{"formula": "Ti2WRu", "sg": "P4/mmm", "xc": "MACE-MPA-0 (machine-learned potential)", "polycrystalline shear modulus in the Voigt-Reuss-Hill approximation [GPa]": 75.91, "modulus of elasticity (Hill average) [GPa]": 199.6, "elastic stiffness c11 [GPa]": 307.6, "elastic stiffness c12 [GPa]": 122.4, "elastic stiffness c13 [GPa]": 112.1, "elastic stiffness c33 [GPa]": 308.2}
{"formula": "Sc2YN", "sg": "#166", "xc": "SevenNet-0 (machine-learned potential)", "polycrystalline shear modulus in the Voigt-Reuss-Hill approximation [GPa]": 26.97, "modulus of elasticity (Hill average) [GPa]": 73.16, "elastic stiffness c11 [GPa]": 150.6, "elastic stiffness c12 [GPa]": 77.95, "elastic stiffness c13 [GPa]": 44.63, "elastic stiffness c33 [GPa]": 135.9}
{"formula": "CsBr2", "sg": "#12", "xc": "PET-OMAD-S (machine-learned potential)", "polycrystalline shear modulus in the Voigt-Reuss-Hill approximation [GPa]": 3.37, "modulus of elasticity (Hill average) [GPa]": 9.04, "ν_VRH": 0.342, "longitudinal sound velocity v_l (polycrystalline) [km/s]": 1.956, "aggregate shear-wave velocity V_S [km/s]": 0.959, "Θ_D (elastic) [K]": 90.66}
{"formula": "CdSiSbAs", "sg": "#24", "xc": "GGA-PBEsol", "polycrystalline shear modulus in the Voigt-Reuss-Hill approximation [GPa]": 26.62, "modulus of elasticity (Hill average) [GPa]": 69.22, "highest Gamma-point phonon wavenumber of the calculated cell [cm^-1]": 355.1, "ν_VRH": 0.300, "longitudinal sound velocity v_l (polycrystalline) [km/s]": 4.218, "aggregate shear-wave velocity V_S [km/s]": 2.254}